Computed values

According to r2SCAN+rVV10, the (10-11) surface of NaCoS2 (space group P-3m1) (no spin) has a surface energy of 0.86 J/m^2. At the r2SCAN meta-GGA level, a (111)-oriented surface of L21 ScNi2Ga (nonmagnetic calculation) shows a surface energy of 1.73 J/m^2. According to DFT (PBE), a (110)-oriented surface of MoAlB (space group Cmcm) (remark: perhaps lowered by a distortion) has a surface energy of 0.91 J/m^2. At the r2SCAN+rVV10 level, a (10-11)-oriented surface of BaCuP (space group P63/mmc) shows a surface energy of 1.02 J/m^2. At the r2SCAN meta-GGA level, a (001)-oriented surface of KNi2As2 (space group C2/m) (alternative slab cut, spin polarization off) shows a surface energy of 0.56 J/m^2. According to r2SCAN+D4, a (11-23)-oriented surface of Mo3S6I2 (space group P-62m) (remark: may be polar) has a surface energy of 0.72 J/m^2. At the DFT (PBE) level, a (110)-oriented surface of Th3Si (space group Pm-3m) shows a surface energy of 1.05 J/m^2. According to r2SCAN meta-GGA, the (10-10) surface of SrPt (space group P63/mmc) has a surface energy of 0.74 J/m^2.